Simulation summary

| Compound | Space group | Case | experimental value | Theory | Ionization energy [eV] |
|---|---|---|---|---|---|
| SnS2 (tin disulfide) | R-3m | (0001) slab | SnS2 (P-3m1): ionisation energy 6.44 eV (single crystal, 300 K, slight surface contamination, possible band bending, XPS) | r2SCAN+rVV10 | 7.08 |